First-principles data

La$_{4}$GeP$_{2}$S (P2/m) was studied in r2SCAN+rVV10, where its interband part of Im ε(ω) at a photon energy of 3 eV equals 7.2 and its interband part of Im ε(ω) at a photon energy of 5 eV equals 7.5. Within r2SCAN, La$_{3}$Co$_{2}$Ga$_{3}$ (C2/m) is found to have an interband part of Im ε(ω) at a photon energy of 0.5 eV of 57, an interband part of Im ε(ω) at a photon energy of 0.75 eV of 49, an interband part of Im ε(ω) at a photon energy of 1 eV of 37, an interband part of Im ε(ω) at a photon energy of 1.25 eV of 30, an interband part of Im ε(ω) at a photon energy of 1.5 eV of 27 and an interband part of Im ε(ω) at a photon energy of 2 eV of 20. Within r2SCAN, YCo3Zn2 (P6/mmm) is found to have an interband part of Im ε(ω) at a photon energy of 3 eV of 12 and an interband part of Im ε(ω) at a photon energy of 5 eV of 5.7. Within r2SCAN, Pt$_{3}$Cd (Pm-3m) is found to have an interband part of Im ε(ω) at a photon energy of 3 eV of 12 and an interband part of Im ε(ω) at a photon energy of 5 eV of 5.3.